PBEsol ΔSCF on r2SCAN+rVV10 geometries run on bare C54-phase TiSi2(001), Ti atom (in C6H18N3Ti; bonded to 3 N and H, and to 2 Si of the surface) of reacted TiCp(NMe2)3 (split into C6H18N3Ti (on Si and Ti) and C5H5 (on Ti)), coverage 0.64 per nm² (remark: not checked against measurements; the thin slab distorts; the surface is metastable, as it has a lower form; other products may be lower; less sure for a transition metal in a compound) finished: core-level Ti 2p3/2 binding-energy shift (relative to Ti bonded to 3 N and 5 C in gaseous TiCp(NMe2)3, after adding the adsorbate-free surface's work function) = -2.22 eV